First-principles data

Q: What does HSE06 give for neutral interstitial Ba in BaIrAlO6 (P312) (54-atom cell)?
A: The calculated width of the largest electronic gap close to E_F is 0.204 eV, the total magnetic moment per cell is 10 μB and the largest on-site spin moment is 0.707 μB.

Task: estimate the HSE06 result for an As-for-Al substitution (site 3 of 3) in Al4CO4 (Cmc2_1) (1 in 16).
Answer: calculated width of the largest electronic gap close to E_F 4.427 eV and calculated electronic gap between occupied and empty levels 4.427 eV